[HSE06 on r2SCAN geometries] amorphous InGaZnO4 of low density (5.53 g/cm³), O atom (bonded to 1 In, 1 Ga and 1 Zn; to 1 In, 1 Ga and 2 Zn without the defect; 2.52 Å from the defect) at interstitial H (charge -1; as H on metal; nearest metals Zn at 1.7 Å, In at 1.9 Å, Zn at 3.0 Å, Ga at 3.3 Å and Ga at 3.5 Å) (remark: such values missed their lab check; a learned potential made the glass; usually not the lowest form at this charge; the sign means little, as η is near 1): oxygen-17 quadrupolar coupling C_Q = -4.39 MHz
[r²SCAN] amorphous In-Ga-Zn-O (In:Ga:Zn = 1:1:2), O atom (bonded to 2 In, 1 Ga and 1 Zn; 3.90 Å from the defect) at interstitial H (charge +1; as a hydroxyl; nearest metals Ga at 2.4 Å, Ga at 2.6 Å, In at 2.8 Å, Zn at 3.1 Å and In at 3.3 Å) (remark: such values missed their lab check; a learned potential made the glass): oxygen-17 quadrupolar coupling C_Q = -3.77 MHz, EFG tensor asymmetry = 0.47
[LAK on r2SCAN geometries] amorphous In-Ga-Zn-O (In:Ga:Zn = 1:3:2), O atom (bonded to 2 In, 1 Ga and 1 Zn at 1.87 to 2.40 Å), defect-free, melt-quenched sample 3 (remark: such values missed their lab check; a learned potential made the glass): oxygen-17 quadrupolar coupling C_Q = -2.09 MHz
[LAK on r2SCAN geometries] amorphous In-Ga-Zn oxide (In:Ga:Zn = 5:1:3), O atom (bonded to 4 In; 3.97 Å from the defect) at an O vacancy (charge +2; the missing O was bonded to 4 In; nearest metals In at 2.1 Å, In at 2.4 Å, In at 2.5 Å, In at 2.6 Å and Zn at 3.7 Å) (remark: such values missed their lab check; a learned potential made the glass; the sign means little, as η is near 1): oxygen-17 quadrupolar coupling C_Q = 1.26 MHz
[r²SCAN] amorphous In-Ga-Zn-O (In:Ga:Zn = 1:1:4), O atom (bonded to 1 In, 1 Ga and 2 Zn; 2.85 Å from the defect) (the lower in coupling of 2 such) at an O vacancy (charge 0; the missing O was bonded to 1 Ga and 2 Zn; nearest metals Ga at 1.5 Å, Zn at 1.7 Å, Zn at 1.7 Å, Zn at 3.4 Å and Zn at 3.4 Å) (remark: such values missed their lab check; a learned potential made the glass): oxygen-17 quadrupolar coupling C_Q = 1.64 MHz, EFG tensor asymmetry = 0.61
[r²SCAN] amorphous In-Ga-Zn-O (In:Ga:Zn = 2:1:1), O atom (bonded to 1 In, 1 Ga and 2 Zn; 3.24 Å from the defect) at interstitial H (charge -1; as a hydroxyl; nearest metals Zn at 2.5 Å, Zn at 2.6 Å, In at 2.6 Å, In at 2.8 Å and Ga at 2.8 Å) (remark: such values missed their lab check; a learned potential made the glass; metals trap two of the electrons, and in HSE06 such forms are almost never as stable as charge +1; includes a lasting rearrangement of the glass): oxygen-17 quadrupolar coupling C_Q = -2.35 MHz, EFG tensor asymmetry = 0.78
[r²SCAN] amorphous indium-gallium oxide (2:1 In:Ga), O atom (bonded to 2 In and 1 Ga; 3.15 Å from the defect) at interstitial H (charge -1; as H on metal; nearest metals In at 1.9 Å, In at 1.9 Å, In at 2.8 Å, In at 3.0 Å and In at 3.3 Å) (remark: such values missed their lab check; a learned potential made the glass; usually not the lowest form at this charge; includes a lasting rearrangement of the glass): oxygen-17 quadrupolar coupling C_Q = 5.12 MHz, EFG tensor asymmetry = 0.77
[r2SCAN with semicore states] amorphous indium-zinc oxide (1:3 In:Zn), O atom (bonded to 2 In and 2 Zn at 1.95 to 2.15 Å), defect-free, melt-quenched sample 3 (remark: such values missed their lab check; a learned potential made the glass; the sign means little, as η is near 1): oxygen-17 quadrupolar coupling C_Q = 2.73 MHz
[HSE06 on r2SCAN geometries] amorphous In-Ga-Zn-O (In:Ga:Zn = 4:2:3), O atom (bonded to 4 Zn; 3.37 Å from the defect) at an O vacancy holding one H (charge -1; as H on metal; the missing O was bonded to 1 In, 1 Ga and 1 Zn; nearest metals Zn at 1.8 Å, In at 1.8 Å, In at 2.8 Å, In at 2.9 Å and Ga at 3.1 Å) (remark: such values missed their lab check; a learned potential made the glass; metals trap two of the electrons, and in HSE06 such forms are almost never as stable as charge +1): oxygen-17 quadrupolar coupling C_Q = -3.15 MHz
[LAK on r2SCAN geometries] amorphous indium-gallium oxide (1:5 In:Ga), O atom (bonded to 3 Ga; 3.35 Å from the defect) at interstitial H (charge +1; as a hydroxyl; nearest metals Ga at 2.5 Å, Ga at 2.5 Å, Ga at 2.7 Å, Ga at 2.8 Å and Ga at 3.1 Å) (remark: such values missed their lab check; a learned potential made the glass): oxygen-17 quadrupolar coupling C_Q = 4.24 MHz
[r²SCAN] amorphous In-Ga-Zn oxide (In:Ga:Zn = 1:3:6), O atom (bonded to 2 In and 2 Zn; 3.20 Å from the defect) at interstitial H (charge -1; as a hydroxyl; nearest metals Zn at 2.4 Å, Ga at 2.4 Å, Zn at 2.6 Å, Ga at 2.9 Å and Zn at 3.2 Å) (remark: such values missed their lab check; a learned potential made the glass; it may ionize in a larger cell; metals trap two of the electrons, and in HSE06 such forms are almost never as stable as charge +1): oxygen-17 quadrupolar coupling C_Q = 2.61 MHz, EFG tensor asymmetry = 0.83
[HSE06 on r2SCAN geometries] amorphous In-Ga-Zn-O (In:Ga:Zn = 2:2:1), O atom (bonded to 2 In and 1 Ga; 3.35 Å from the defect) at interstitial H (charge +1; as a hydroxyl; nearest metals Ga at 2.3 Å, Ga at 2.4 Å, Ga at 2.6 Å, Zn at 2.7 Å and In at 2.7 Å) (remark: such values missed their lab check; a learned potential made the glass): oxygen-17 quadrupolar coupling C_Q = 5.01 MHz